NiAs-type PdTe by DFT-r2SCAN => bulk modulus 105 GPa